Simulation summary

Crystal & Symmetry & Functional & Result \\
\hline
SrLaAuSeS2 & Cmcm & r2SCAN+rVV10 & electron density-of-states effective mass 0.36 m0; N$_C$ (300 K) 5.4e+18 per cm³; energy of the next conduction band above the lowest one 0.15 eV; effective mass of a hole (m*$_h$) 1.2 m0; m*$_{DOS}$,h 2.1 m0; effective density of states for holes at T = 300 K 7.8e+19 per cm³ \\
CuPt-ordered GaAlAs$_2$ & R3m & DFT-r2SCAN & elastic stiffness C11 144 GPa; elastic stiffness C12 43.9 GPa; elastic stiffness C13 34.6 GPa; elastic stiffness C33 153 GPa; elastic stiffness C44 40.8 GPa; elastic stiffness C14 -12.6 GPa \\
C$_{15}$H$_7$F$_3$N$_2$OS & P-1 & r2SCAN+rVV10 shifted to the HSE06 gap & RI (long-wavelength limit) 1.79; ε$_∞$ 3.20; n(589 nm) 1.85; zero-frequency electronic birefringence Δn(0) 0.358; birefringence at 589 nm 0.416; Abbe value 17 \\
VMnRuGe & F-43m & DFT-r2SCAN & ħω_p 1.96 eV; rms band velocity at the Fermi level 3.65 ×10⁵ m/s; product of electrical resistivity ρ and carrier mean free path λ 47.2 ×10⁻¹⁶ Ω m² \\